DFT results

| Formula | Space group | experiment | Functional | Result |
|---|---|---|---|---|
| RbCuS | Cmcm | - | r2SCAN | r2SCAN electronic dielectric constant 3.59 |
| BiPd₂Lu₅ | No. 140 | - | r2SCAN+rVV10 | degree of current spin polarization (negative when minority-spin dominated) 0.0 %; Fermi velocity (RMS average) 3.06 10⁵ m/s; minimum plasma frequency over all directions 2.07 eV; resistivity scaling figure of merit ρ_0 × λ 33.8 10⁻¹⁶ Ω m²; resistivity × electron MFP, best axis 29.2 10⁻¹⁶ Ω m²; ρλ along the worst axis 36.6 10⁻¹⁶ Ω m² |
| Tl₂RbBSe₃ | No. 198 | - | r2SCAN+rVV10 | total magnetic moment per atom 0.00 Bohr magnetons per atom |
| Zn₂Be₃Co | No. 166 | - | r2SCAN | ρ 5.98 g/cc; ΔE vs. competing phases 59 meV per atom; energy of cohesion 3.27 eV/atom; DOS at the Fermi level 0.29 per eV per atom |
| KBH4 | P63mc | KBH4 (cubic, Fm-3m): refractive index = 1.494 (at 589 nm, 298 K) | r2SCAN, of the electrons alone, at long wavelengths | RI 1.437; birefringence Δn 0.003 |
| TlC₄N₃ | No. 167 | - | HSE06 | theoretical energy gap 3.92 eV |
| TaLi₅O₅ | No. 12 | - | r2SCAN | r2SCAN electronic dielectric constant 3.39 |
| Rb3BN2 | C2/c | - | r2SCAN+rVV10 | theoretical E_P at the smallest direct gap 0.00 eV |